1. (312̄) monoclinic Sc₃ThZrCN₄ surface (#8): r²SCAN surface energy γ 1.1 J m-2
2. (001) tetragonal Th₂O₃Te surface (#129): r²SCAN+rVV10 surface energy γ 0.2 J m-2
3. (100) triclinic Rh₅Bi₈ surface (#2): r²SCAN+rVV10 surface energy γ 0.7 J m-2
4. monoclinic BiMgO(PO₄) (#14), (101) face: r²SCAN surface energy γ 0.8 J m-2
5. Zr4W3Re5 (R-3m), (10-14) surface: GGA-PBEsol surface energy γ 3.2 J m-2
6. (011̄8) trigonal Pt₂In₃ surface (#164): r²SCAN surface energy γ 0.9 J m-2
7. (112̄2) trigonal Pb₂PoO₆ surface (#162): r²SCAN surface energy γ 0.7 J m-2
8. (101̄0) trigonal InPO₄ surface (#152): r²SCAN (remark: perhaps lowered by a distortion) surface energy γ 0.8 J m-2
9. (112̄) monoclinic HgGaF₅ surface (#15): r²SCAN+rVV10 surface energy γ 0.5 J m-2
10. (303̄1) hexagonal CaPd₅ surface (#191): r²SCAN surface energy γ 1.4 J m-2
11. Ra2P2S6 (P31m), (10-10) surface: r²SCAN+rVV10 surface energy γ 0.6 J m-2
12. (100) orthorhombic MnNb₇S₁₆ surface (#51): r²SCAN+rVV10 surface energy γ 0.2 J m-2
13. Nb2Ag2Hg7Pb5S4 (P3m1), (0001) surface: r²SCAN surface energy γ 0.1 J m-2
14. (101̄4) rhombohedral Ti₃Fe₅Ge₂ surface (#166), no spin: r²SCAN (remark: may be polar) surface energy γ 3.2 J m-2
15. (110) orthorhombic Mg₅FeSiO₈ surface (#71): r²SCAN surface energy γ 1.0 J m-2
16. (110) orthorhombic Al₇As₅Se₃ surface (#26): r²SCAN+rVV10 surface energy γ 0.7 J m-2
17. Pd4Bi (R-3m), (10-14) surface: r²SCAN surface energy γ 1.1 J m-2
18. (100) tetragonal CsN₃ surface: r²SCAN surface energy γ 0.2 J m-2
19. (310) tetragonal Zr₂NbSi₂ surface (#127): r²SCAN surface energy γ 2.4 J m-2
20. Hf2GeSi3 (Amm2), (113) surface: r²SCAN surface energy γ 1.5 J m-2
21. (112̄0) hexagonal Sc₂RuAl₃ surface (#194): r²SCAN surface energy γ 1.6 J m-2
22. (101̄1) rhombohedral Ba₃Sr₃ScInIr₂O₁₂ surface (#155): r²SCAN (remark: perhaps lowered by a distortion) surface energy γ 1.4 J m-2
23. (101̄) monoclinic Sn₂GeO₆ surface (#14): r²SCAN surface energy γ 1.4 J m-2
24. (321) Th3P4-type Pa₃As₄ surface: r²SCAN surface energy γ 1.2 J m-2